Simulation summary

When W on Ga's site in InGaZnO4 in P2/m (Ga and Zn ordered in rows, charge +3, atom: O with 1 W at 1.79 Å and 2 Zn at 2.11 Å, 1.8 Å from the defect) is calculated with r2SCAN meta-GGA, the ground-state q_Bader(O) is -1.10 e and the shift in the QTAIM atomic charge of O from its value in the defect-free crystal is 0.20 e.

We ran B3LYP-D4/C-PCM with no outer waters on the uncharged aqueous species [Ni(C8H4O4)(H2O)5] (octahedral, triplet, ligand bound by 1 carboxyl O; ligand, in any protonation state: phthalate) and found that its oxygen–hydrogen bond length for the most positive hydrogen is 0.971 Å, its zero-point energy (ZPE) is 609.2 kJ/mol and its ligancy of Ni is 6.

When Zn-Ti co-doped wurtzite AlN with 8.33% Zn and 8.33% Ti on the cation sites (stress-free, Al40Zn4Ti4N48 SQS supercell, one configuration) is calculated with DFT (PBEsol), the static relative permittivity εr normal to c at constant strain is 9.34 and the static relative permittivity εr along c at constant strain is 12.30.

When Sn replacing Si complexed with the F interstitial (Sn_Si–F_i) in α-quartz SiO2 in P3221 (net charge -1 e) is calculated with r2SCAN meta-GGA, the mean Bader charge on 2 O atoms at 3.1 Å from the defect centre is -1.62 e, the net atomic charge from Bader analysis for one O atom 3.2 Å from the center of the defect is -1.61 e, the net atomic charge from Bader analysis for one Si atom 3.3 Å from the center of the defect is 3.24 e, the net atomic charge from Bader analysis for one O atom 3.4 Å from the center of the defect is -1.61 e, the net atomic charge from Bader analysis for one O atom 3.7 Å from the center of the defect is -1.61 e and the net atomic charge from Bader analysis for one Si atom 4.1 Å from the center of the defect is 3.22 e.

We ran PBE0-D3(BJ) on the gas-phase reaction SnH3(iPr) → SnH2 + C3H8 and found that its absolute value of the TS imaginary frequency is 1026 1/cm, its dTS(Sn-H), breaking bond is 1.693 Å, its dTS(Sn-C), breaking bond is 2.539 Å and its r‡(C···H), forming is 1.862 Å.

We ran CCSD(T)//ωB97X-D3(BJ) on the gas-phase ligand exchange Si(CH3)3(N(CH3)2) + SiH2Cl2 → SiCl(CH3)3 + SiH2ClN(CH3)2 (remark: not checked against measurements) and found that its heat of reaction ΔH at 298 K is -34.2 kJ/mol.

When Pt replacing Si (Pt_Si) in Si2 Ti1 in Cmcm (4c silicon site, first neighbor another silicon atom 2.51 Å away) is calculated with PBEsol + defect scattering theory (remark: not checked against measurements), the Δρ0,avg/c in the dilute limit is 56.0 μΩ cm per at.%.

When an O atom (bonded to 4 In; 3.75 Å from the defect) at an O vacancy (charge 0; the missing O was bonded to 1 Ga and 2 Zn; nearest metals Ga at 1.6 Å, Zn at 1.7 Å, Zn at 1.8 Å, In at 3.0 Å and Ga at 3.4 Å) in amorphous InGaZnO_x (In/Ga/Zn molar ratio 5/1/3) is calculated with LAK on r²SCAN geometries (remark: such values missed their lab check; a learned potential made the glass), the nuclear quadrupole coupling constant C_Q of ¹⁷O is -1.46 MHz.

When Au replacing Hf (Au_Hf) in monoclinic HfO2 (charge -1, atom: O with 3 Hf at 2.04 to 2.16 Å, 3.0 Å from the defect) is calculated with r²SCAN ΔSCF (remark: such values missed their lab check), the ΔEB(O 1s) relative to the same site in the perfect lattice is -1.02 eV, the O 1s binding energy minus its site-averaged value in the defect-free lattice is -0.78 eV, the initial-state O 1s binding-energy shift with respect to the corresponding site in the pristine crystal is -0.96 eV and the core-hole screening component of the oxygen 1s XPS chemical shift vs. the same crystallographic site in the defect-free crystal is -0.06 eV.

When one Ar atom on free-standing graphene with a six-atom hole (one ring) is calculated with rev-vdW-DF2 on r²SCAN+rVV10 geometries (remark: r2SCAN+rVV10 missed its lab check on the few such cases measured), the physisorption energy (negative if bound) is -0.095 eV.

When N1 Ta1 in P-6m2 (WC-type, uniaxial tension along [2-1-10], other stress components relaxed) is calculated with r2SCAN meta-GGA, the true axial stress σt under 15% tensile strain is 57.9 GPa, the true axial stress σt under 17.5% tensile strain is 62.2 GPa, the true axial stress σt under 20% tensile strain is 65.2 GPa, the true axial stress σt under 22.5% tensile strain is 66.9 GPa, the true axial stress σt under 25% tensile strain is 67.3 GPa and the true axial stress σt under 27.5% tensile strain is 66.9 GPa.

We ran ωB97M-V//ωB97X-D3(BJ) on formation of the NCO⁻ fragment ion from gas-phase LaCl2(NCO)⁻ by neutral loss of LaCl2 (remark: not checked against measurements) and found that its D(0 K) is 3.23 eV.

We ran RPBE on the •Si≡Si3 defect near the SiO2/Si(001) interface (0.7 Å into the Si from interface 2, total charge 0, reaction: Si• + H2 → Si-H + H) (remark: one path at one site in one model; the released atom ends up bonded, not free; an end point may not be fully relaxed; the same calculation in HSE06 missed its lab check) and found that its IS energy referenced to the separated reactants, neutral dangling bond and gas-phase H2 is 0.19 eV, its formation energy of the final state from the neutral dangling bond and gas-phase H2 is 0.42 eV and its ΔE of reaction, isolated reactants to isolated products is 1.36 eV.

We ran r²SCAN+rVV10 on layered hexagonal (held flat) GaN with Er on 8.33% of the cation sites (stress-free, one quasi-random Ga44Er4N48 cell) and found that its effective coordination number of Ga is 3.6, its mean Ga bond length is 1.953 Å, its effective coordination number of Er is 4.6, its mean Er bond length is 2.214 Å, its effective coordination number of N is 3.5 and its mean N bond length is 1.963 Å.

We ran harmonic transition-state theory on r²SCAN+rVV10//rev-vdW-DF2 on the reaction SiHCl3* → SiHCl2* + Cl* on Ni-terminated δ-Ni2Si(100) (axes b < a < c) (remark: the same calculation in rev-vdW-DF2 missed its lab check on barriers; it probably has a faster way to split) and found that its log10(k1/s⁻¹), forward step, T = 200 °C is 9.4, its log10(k1/s⁻¹), forward step, T = 300 °C is 9.9, its log10(k1/s⁻¹), forward step, T = 400 °C is 10.3, its log10 of the reverse rate coefficient in s⁻¹ per surface site at 300 °C, for unit coverages of the reacting species is 2.9 and its log10 of the reaction probability per incident gas molecule at 300 °C is 0.0.

When an O atom (bonded to 2 In and 1 Zn; 3.91 Å from the defect) at an O vacancy holding one H (charge +1; as H on metal; the missing O was bonded to 1 In and 3 Zn; nearest metals Zn at 2.0 Å, Zn at 2.1 Å, Zn at 2.4 Å, In at 2.5 Å and In at 3.0 Å) in amorphous InGaZnO_x (In/Ga/Zn molar ratio 3/1/1) is calculated with LAK on r²SCAN geometries (remark: such values missed their lab check; a learned potential made the glass), the nuclear quadrupole coupling constant C_Q of ¹⁷O is 4.32 MHz.